HSE06 on r2SCAN geometries gives R3m-phase InGaZnO4 doped on the In site at Zr/(Zr + In) = 11.1 at.% (1.4×10²¹ Zr atoms/cm³) (periodically doped crystal, Ga and Zn segregated by layer, neutral dopants, cell held at the pristine r2SCAN size and shape, no spin-orbit interaction) (remark: this method missed its lab check) a computed change in the band gap on doping (between the host-like band edges) of -0.059 eV.

PBE0-D3(BJ)//ωB97X-D3(BJ) predicts that the gas-phase dissociative electron attachment e⁻ + As(vinyl) → As + C2H3⁻ (remark: not checked against measurements) has a thermochemical threshold energy at 0 K of 2.39 eV.

PBEsol ΔSCF on r2SCAN+rVV10 geometries gives a C atom (in C9H10O2Ru; bonded to H, 2 C and Ru; one of 5 alike) of reacted RuCpEt(CO)2 (inserted into a surface Si-N bond) on a-Si3N4 with 4.3 NH2/nm² and 4.3 NH/nm² (coverage = 0.86/nm2) (remark: not checked against measurements; one small patch, and a learned potential made the glass; the surface is metastable, as it has a lower form; other products may be lower) a core-level C 1s binding-energy shift (relative to C bonded to H, 2 C and Ru in gaseous RuCpEt(CO)2) of -2.26 eV.

DFT-r2SCAN gives W-for-Ta substitution in amorphous Ni50Ta50 (averaged over the different sites) (remark: a learned potential made the glass) a Bader charge of W of -0.29 e, a Bader volume of W of 17.8 Å³, a magnetic moment of W of 0.0 μB and a distance from W to its nearest atom of 2.48 Å.

LAK on r2SCAN geometries gives an In atom (bonded to 5 O at 2.08 to 2.31 Å) in amorphous indium gallium zinc oxide with an atomic ratio of In:Ga:Zn = 1:1:4 (no defects, quench #2) (remark: such values missed their lab check, which had only other elements; a learned potential made the glass) a quadrupole coupling C_Q of ¹¹⁵In of -208 MHz.

PBEsol + Boltzmann transport with a constant mean free path gives HfOs2 (space group P63/mmc) (r2SCAN structure) (remark: the same calculation in r2SCAN missed its lab check) an apparent carrier density from the size of the mean Hall coefficient at 295 K of 10.4 ×10²² cm⁻³ and a Hall mobility at 295 K per nm of mean free path of 0.370 cm²/(V s).

LDA on r2SCAN+rVV10 geometries predicts that a shorted capacitor of wurtzite Al0.67Sc0.33N (0001) between Al(001) electrodes (8 cation planes thick, ordered alloy with zigzag chains of the rarer cation, fcc Al strained to fit the film, abrupt single-domain model) (remark: not checked against measurements; an electrode reconstructed) has an out-of-plane electric field in the film (negative if it opposes the polarization) of 3.1 MV/cm.

LAK on r2SCAN geometries gives an O atom (bonded to 1 In, 1 Ga and 1 Zn; 3.17 Å from the defect) at an O vacancy (charge 0; the missing O was bonded to 3 In and 1 Ga; nearest metals In at 1.6 Å, In at 2.2 Å, In at 2.5 Å, Ga at 2.6 Å and Zn at 3.4 Å) in amorphous InGaZnO4 of low density (4.75 g/cm³) (remark: such values missed their lab check; a learned potential made the glass) a quadrupole coupling C_Q of ¹⁷O of 5.77 MHz.

ωB97M-V//r2SCAN+rVV10 gives a full inhibitor layer of bis(dimethylamino)dimethylsilane (bound by SiMe2(NMe2)2 + H* → SiC4H12N* + C2H7N) on a-TiO2 slab with 4.1 surface OH per nm² (surface cell area 1.46 nm², 2.0 molecules nm⁻²) (remark: r2SCAN+rVV10 missed its lab check on layers' densities and losses; one patch of a glass that a learned potential made) a mean reaction energy per molecule of -1.36 eV and a reaction energy of putting back the most weakly held molecule of -1.17 eV.

TASK on r2SCAN+rVV10 geometries gives a wurtzite-type Al0.67Sc0.33N(0001) capacitor with Ta-terminated TaN(111) electrodes at zero bias (single-domain film of 8 cation layers, zigzag-chain ordering of the minority cation, abrupt interfaces, rocksalt TaN coherently strained to the film) (remark: the same calculation in HSE06 missed its lab check; the electrode is strained by up to 5.4%; a band edge is near the Fermi level in r2SCAN+rVV10, so carriers may spill into the film) an electron barrier (interface that the polarization points away from) of 1.07 eV, an electron barrier (interface that the polarization points toward) of 0.31 eV, a hole barrier (interface that the polarization points away from) of 2.65 eV and a hole barrier (interface that the polarization points toward) of 3.41 eV.

transition-state theory on optB88-vdW//r2SCAN+rVV10 gives the reaction MoOF4 → MoOF3* + F* at a full inhibitor layer of acetic acid (bound by AcOH + OH* → C2H3O2* + H2O; 3.4 per nm²), less one molecule per cell, on a-SiO2 slab with 4.1 surface OH per nm² (surface cell area 1.45 nm², p = 10 Pa) (remark: not checked against measurements; one patch of a glass that a learned potential made; the product can fall back, so it assumes a further step that takes 1 s; the slab has a lower form; with estimated vibrations) a log10 of the net rate per site in s⁻¹, ignoring competing reactions (250 °C) of -14.5, a log10 of the net rate per site in s⁻¹, ignoring competing reactions (400 °C) of -14.4 and a log10 of the net rate per site in s⁻¹, ignoring competing reactions (550 °C) of -14.3.

RPBE//rev-vdW-DF2 gives the reaction TiCpCl3* + H* → TiCpCl2* + HCl* on Al-terminated Al3Ti(110) (remark: this method puts whole depositions too far uphill) a reaction energy (each species adsorbed separately) of 0.65 eV.

PBE0-D3(BJ)//ωB97X-D3(BJ) predicts that the dipolar dissociation (DD) channel e⁻ + CHFBr2 → F⁻ + [CHBr2]⁺ + e⁻ (gas phase) (remark: not checked against measurements) has a thermochemical threshold energy at 0 K of 9.37 eV.

ωB97X-D3(BJ) gives gaseous Mg(NMe2)2 (name: bis(dimethylamido)magnesium) a Hirshfeld charge on the Mg atom of 0.71 e and a Hirshfeld charge on each dimethylamido ligand of -0.35 e.

DFT-PBEsol gives antipolar orthorhombic (Pbca) ZrO2 with Si on 6.25% of the cation sites (clamped to the polar phase's (001) plane at -2% biaxial strain, in its own lowest orientation, one quasi-random Zr30Si2O64 cell) (remark: not checked against measurements) a computed band gap (counting any defect levels) of 3.5 eV.

binary-encounter-Bethe (BEB) theory on Hartree-Fock orbitals with an ωB97M-V threshold gives gaseous EtSH (name: ethanethiol) (remark: not checked against measurements) a total electron-impact ionization cross section at 70 eV of 9.54 Å², a total electron-impact ionization cross section at 100 eV of 9.13 Å², a total electron-impact ionization cross section at 200 eV of 7.05 Å², a total electron-impact ionization cross section at 500 eV of 4.04 Å² and a total electron-impact ionization cross section at 1000 eV of 2.42 Å².